First-principles data

Co<sub>2</sub>Ir<sub>3</sub> in I4/mmm, No. 139; PBEsol; volume 13 Å3/atom
ZnMg<sub>2</sub>Ge<sub>2</sub>O<sub>7</sub> in P-42<sub>1</sub>m, No. 113; r2SCAN; volume 13 Å3/atom
Ti<sub>3</sub>ZrSi<sub>3</sub>Ge in Pm, No. 6; PET-MAD-S 1.6 (machine-learned potential); volume 16 Å3/atom
Zn<sub>5</sub>SeTe<sub>4</sub> in I-4m2, No. 119; SevenNet-l3i5 (machine-learned potential); volume 28 Å3/atom
Bi<sub>4</sub>ScSe<sub>7</sub> in P-3m1, No. 164; GFN1-xTB (tight binding); volume 24 Å3/atom
CdPb<sub>4</sub>S<sub>3</sub>Se<sub>2</sub> in I4/mmm, No. 139; PBEsol; volume 26 Å3/atom
Sc<sub>4</sub>SrPbO<sub>8</sub> in P-31m, No. 162; LAK; volume 17 Å3/atom
cubic ScPb2TaO6 in Fm-3m, at 3 GPa; HSE06; volume 13 Å3/atom